Relaxed structures from a DFT study of Cl on S's site next to Na on Zn's site in ZnS (F-43m)

They can include metastable forms, forms that only their symmetry keeps from distorting, and reference structures, such as a clean host or a free molecule. Many lattices were held, and may come from another functional. Learned potentials proposed many of the starting structures, and made any amorphous part.

A supercell with the defect (1 Cl, 1 Na, 107 S and 107 Zn atoms), relaxed in r2SCAN:
216
Lattice="0 16.1704 0 -16.1704 0 0 0 0 16.1704" pbc="T T T"
Zn -5.405 -0.001 0.001
Zn -13.466 2.703 0.022
Zn -5.41 5.412 0
Zn -10.758 10.761 0
Zn -0.001 10.764 0.001
Na -0.098 16.073 0.096
S -9.436 1.35 1.346
S -4.043 1.36 1.331
S -6.744 4.048 1.345
S -12.102 4.068 1.348
S -14.821 6.734 1.346
S -12.122 9.426 1.345
S -1.346 9.424 1.347
S -14.81 12.127 1.332
S -6.745 14.824 1.346
S -14.728 1.441 1.448
S -1.351 4.047 1.351
S -9.428 6.742 1.351
S -4.046 6.741 1.35
S -6.751 9.419 1.356
S -9.429 12.125 1.35
S -4.086 12.084 1.368
S -12.123 14.819 1.351
Cl -1.57 14.6 1.569
Zn -13.435 0.043 2.695
Zn -8.097 0.007 2.696
Zn -16.125 2.734 2.693
Zn -10.783 2.704 2.695
Zn -5.403 2.711 2.691
Zn -13.467 5.388 2.696
Zn -8.089 5.392 2.699
Zn -2.691 5.391 2.691
Zn -16.162 8.073 2.697
Zn -10.779 8.081 2.699
Zn -5.394 8.078 2.7
Zn -2.695 10.747 2.697
Zn -13.459 10.768 2.692
Zn -8.093 10.777 2.7
Zn -10.779 13.479 2.691
Zn -5.423 13.474 2.696
Zn -2.865 0.133 2.864
Zn -16.037 13.309 2.862
S -6.738 1.35 4.041
S -1.332 1.361 4.043
S -9.429 4.047 4.046
S -4.041 4.042 4.041
S -12.124 6.741 4.046
S -6.739 6.736 4.046
S -1.35 6.741 4.046
S -14.82 9.433 4.042
S -9.434 9.432 4.046
S -4.049 9.426 4.049
S -12.128 12.13 4.041
S -6.743 12.121 4.049
S -14.811 14.839 4.044
S -9.429 14.82 4.046
S -12.092 1.354 4.077
S -14.817 4.078 4.077
S -1.366 12.086 4.085
S -4.086 14.802 4.087
Zn -10.759 0 5.41
Zn -5.426 0.009 5.426
Zn -0.002 0.001 5.406
Zn -13.468 2.703 5.389
Zn -8.086 2.701 5.391
Zn -2.691 2.712 5.402
Zn -10.779 5.391 5.392
Zn -5.391 5.388 5.391
Zn 0 5.412 5.41
Zn -13.469 8.084 5.391
Zn -8.087 8.083 5.392
Zn -2.699 8.078 5.394
Zn -16.162 10.745 5.425
Zn -10.782 10.78 5.391
Zn -5.396 10.774 5.396
Zn -13.46 13.479 5.403
Zn -8.093 13.471 5.394
Zn -2.695 13.473 5.424
S -14.821 1.35 6.736
S -9.423 1.354 6.746
S -4.042 1.35 6.738
S -12.123 4.047 6.742
S -6.737 4.045 6.737
S -1.345 4.048 6.744
S -14.816 6.748 6.746
S -9.432 6.739 6.739
S -4.046 6.736 6.739
S -12.126 9.434 6.737
S -6.74 9.431 6.74
S -14.821 12.129 6.738
S -9.434 12.124 6.738
S -4.049 12.121 6.744
S -12.123 14.825 6.744
S -1.346 14.825 6.746
S -1.356 9.42 6.751
S -6.751 14.814 6.751
Zn -13.475 0.004 8.092
Zn -8.091 0.003 8.091
Zn -2.697 0.008 8.098
Zn -16.167 2.696 8.092
Zn -10.78 2.7 8.087
Zn -5.391 2.701 8.086
Zn -13.47 5.391 8.087
Zn -8.086 5.391 8.086
Zn -2.699 5.392 8.089
Zn -16.167 8.079 8.092
Zn -10.779 8.085 8.086
Zn -5.392 8.083 8.087
Zn -13.469 10.78 8.086
Zn -8.087 10.778 8.087
Zn -2.699 10.776 8.093
Zn -16.163 13.474 8.098
Zn -10.778 13.472 8.089
Zn -5.394 13.471 8.093
S -1.346 1.35 9.436
S -12.125 1.352 9.43
S -6.746 1.354 9.422
S -14.818 4.045 9.43
S -9.432 4.046 9.432
S -4.046 4.047 9.429
S -12.124 6.738 9.432
S -6.739 6.739 9.432
S -1.35 6.742 9.428
S -14.816 9.424 9.422
S -9.432 9.432 9.432
S -4.046 9.432 9.435
S -12.123 12.124 9.429
S -6.739 12.124 9.435
S -1.35 12.125 9.429
S -14.821 14.825 9.436
S -9.428 14.82 9.428
S -4.046 14.82 9.429
Zn -16.165 0.005 10.795
Zn -10.768 0.005 10.768
Zn -5.41 0 10.759
Zn -13.478 2.692 10.787
Zn -8.087 2.7 10.779
Zn -2.695 2.704 10.782
Zn -16.166 5.402 10.769
Zn -10.781 5.389 10.781
Zn -5.392 5.391 10.779
Zn -13.47 8.083 10.78
Zn -8.086 8.085 10.78
Zn -2.699 8.081 10.778
Zn -10.779 10.778 10.779
Zn -5.391 10.78 10.782
Zn 0 10.761 10.758
Zn -13.466 13.475 10.782
Zn -8.089 13.472 10.778
Zn -2.691 13.479 10.779
S -14.818 1.351 12.131
S -9.43 1.352 12.125
S -4.077 1.355 12.091
S -12.126 4.044 12.126
S -6.742 4.048 12.123
S -1.348 4.069 12.102
S -14.818 6.74 12.125
S -9.432 6.739 12.124
S -4.046 6.741 12.124
S -12.123 9.429 12.123
S -6.737 9.434 12.126
S -1.345 9.426 12.122
S -14.816 12.093 12.091
S -9.429 12.124 12.124
S -4.041 12.129 12.128
S -12.101 14.822 12.102
S -6.745 14.825 12.122
S -1.351 14.82 12.124
Zn -2.695 0.045 13.436
Zn -16.127 13.475 13.435
Zn -8.092 0.004 13.475
Zn -10.787 2.693 13.478
Zn -5.39 2.703 13.468
Zn -0.02 2.706 13.466
Zn -13.477 5.384 13.478
Zn -8.087 5.391 13.471
Zn -2.696 5.388 13.466
Zn -16.166 8.078 13.475
Zn -10.78 8.083 13.471
Zn -5.391 8.084 13.469
Zn -13.467 10.781 13.468
Zn -8.086 10.779 13.469
Zn -2.691 10.767 13.459
Zn -10.783 13.475 13.466
Zn -5.403 13.479 13.459
Zn -13.467 16.148 13.467
S -1.448 1.444 14.726
S -14.728 14.721 14.727
S -6.736 1.35 14.821
S -12.131 1.351 14.818
S -14.818 4.04 14.819
S -9.43 4.045 14.818
S -4.077 4.079 14.816
S -12.125 6.74 14.818
S -6.746 6.748 14.816
S -1.346 6.734 14.821
S -14.821 9.434 14.821
S -9.422 9.424 14.816
S -4.042 9.432 14.821
S -12.091 12.093 14.816
S -6.738 12.129 14.82
S -1.332 12.126 14.81
S -9.436 14.824 14.821
S -4.044 14.839 14.81
Zn -2.864 13.306 16.037
Zn -2.694 2.735 16.125
Zn -13.436 13.476 16.126
Zn -10.794 0.006 16.164
Zn -8.092 2.696 16.167
Zn -16.165 5.376 16.165
Zn -10.769 5.402 16.166
Zn -13.475 8.078 16.167
Zn -8.091 8.079 16.168
Zn -2.697 8.072 16.163
Zn -5.426 10.745 16.162
Zn -8.098 13.474 16.162
